Computed values

Ta₁₉C₂₀ in I4/m
functional: r²SCAN
crystallographic density Dx: 13.83 g/cm^3
E_hull (compound itself excluded from the hull): 52 meV per atom
atomization energy per atom: 8.36 eV atom⁻¹
total density of states (TDOS) at EF: 0.26 per eV per atom